rhodonite (MnSiO3) (space group P-1)
functional: r2SCAN+U
remark: the magnetic order is undecided
maximum local magnetic moment: 4.26 μ_B
saturation magnetisation μ_0M_s: 0.20 T
energy gain of the FM state over the most stable alternative spin configuration: -6 meV per magnetic atom

Hg1 La3 O2 (space group P4mm)
functional: DFT-r2SCAN
remark: the magnetic order is undecided
maximum local magnetic moment: 0.11 μ_B
saturation magnetisation μ_0M_s: 0.06 T
modulus of the electron spin polarization P(E_F): 22 %

O5 V1 Y2 (space group Pnma)
functional: DFT-HSE06
maximum local magnetic moment: 0.71 μ_B
saturation magnetisation μ_0M_s: 0.00 T
energy gain of the FM state over the most stable alternative spin configuration: -7 meV per magnetic atom

Y5Ru2O12 (space group C2/m)
functional: DFT-r2SCAN
maximum local magnetic moment: 1.34 μ_B
saturation magnetisation μ_0M_s: 0.00 T
energy gain of the FM state over the most stable alternative spin configuration: -12 meV per magnetic atom

Fe5 Ni4 (space group I4/mmm)
functional: DFT-r2SCAN
maximum local magnetic moment: 2.95 μ_B
saturation magnetisation μ_0M_s: 1.94 T
modulus of the electron spin polarization P(E_F): 58 %
energy gain of the FM state over the most stable alternative spin configuration: 34 meV per magnetic atom

As1 Ca1 Te1 Ti1 (space group R3m)
functional: DFT-r2SCAN
remark: the magnetic order is undecided
maximum local magnetic moment: 0.80 μ_B
saturation magnetisation μ_0M_s: 0.00 T
modulus of the electron spin polarization P(E_F): 0.00 %
energy gain of the FM state over the most stable alternative spin configuration: -3 meV per magnetic atom

Te2 Ti3 (space group I4/mmm)
functional: r2SCAN+rVV10
maximum local magnetic moment: 0.94 μ_B
saturation magnetisation μ_0M_s: 0.00 T
modulus of the electron spin polarization P(E_F): 0.00 %
energy gain of the FM state over the most stable alternative spin configuration: -46 meV per magnetic atom

Fe4 Ge1 Mn2 Si1 (space group R-3m)
functional: DFT-r2SCAN
maximum local magnetic moment: 2.84 μ_B
saturation magnetisation μ_0M_s: 0.00 T
modulus of the electron spin polarization P(E_F): 0.00 %
energy gain of the FM state over the most stable alternative spin configuration: -108 meV per magnetic atom